amorphous Al2O3 with 7.2 OH per nm², reaction [C4H12NSi]* + Mo(C6H6)2 → [C4H12NSi]Mo(C6H6)* + C6H6 at a full inhibitor layer of bis(dimethylamino)dimethylsilane (bound by SiMe2(NMe2)2 + H* → SiC4H12N* + C2H7N; 1.8 per nm²), less one molecule per cell,, 1.11 nm² cell; r2SCAN+rVV10 (remark: an unconfirmed saddle; one patch of a glass that a learned potential made; the slab has a lower form); reacting Mo-N distance at the transition state: 2.49 Å; TS Mo–C distance (reacting, shortest of 6): 2.26 Å; longest reacting Mo–C distance at the TS (of 6): 2.79 Å
clean W(110), reaction [C4H12NSi]* + Mo(NtBu)2(NMe2)2 → NMe2* + [C4H12NSi]Mo(NtBu)2(NMe2)* (Mo(NtBu)2(NMe2)2 = bis(tert-butylimido)bis(dimethylamido)molybdenum) at a full inhibitor layer of bis(dimethylamino)dimethylsilane (bound by SiMe2(NMe2)2 → SiC4H12N* + C2H6N*; 1.3 per nm²), simulation cell cross-section 1.48 nm²; r2SCAN+rVV10; smaller reactive Mo-N separation at the transition state: 2.38 Å; larger reactive Mo-N separation at the transition state: 2.71 Å; reacting N-W distance at the transition state: 2.61 Å
amorphous SiO2 surface bearing 4.1 OH groups per nm², reaction [C4H12NSi]* + Mo(CO)6 → [C4H12NSi]Mo(CO)5* + CO at a full inhibitor layer of bis(dimethylamino)dimethylsilane (bound by SiMe2(NMe2)2 + H* → SiC4H12N* + C2H7N; 2.1 per nm²), simulation cell cross-section 1.45 nm²; r2SCAN+rVV10 (remark: one patch of a glass that a learned potential made; the slab has a lower form); reacting Mo-N distance at the transition state: 3.00 Å; reacting Mo-C distance at the transition state: 2.82 Å
amorphous Si3N4 with surface densities of 4.3 NH2 and 4.3 NH per nm², reaction N-H* + MoO2Cl2 → N-MoO2Cl* + HCl at a full inhibitor layer of acetic acid (bound by AcOH + NH2* → C2H3O2* + NH3; 4.3 per nm²), less one molecule per cell,, simulation cell cross-section 1.16 nm²; r2SCAN+rVV10 (remark: one patch of a glass that a learned potential made; the slab has a lower form); reacting Mo-N distance at the transition state: 2.01 Å; reacting N-H distance at the transition state: 1.53 Å; reacting Mo-Cl distance at the transition state: 3.12 Å; reacting H-Cl distance at the transition state: 1.42 Å
bare Mo(110), reaction Mo(NMe2)4 → Mo(NMe2)3* + NMe2* (Mo(NMe2)4 = tetrakis(dimethylamido)molybdenum) at a full inhibitor layer of bis(dimethylamino)dimethylsilane (bound by SiMe2(NMe2)2 → SiC6H17N2* + ½ H2; 2.0 per nm²), 1.54 nm² cell; r2SCAN+rVV10 (remark: an unconfirmed saddle; its electronic state is in doubt; the inhibitors move aside, over an unknown barrier); smaller reactive Mo-N separation at the transition state: 2.11 Å; larger reactive Mo-N separation at the transition state: 3.18 Å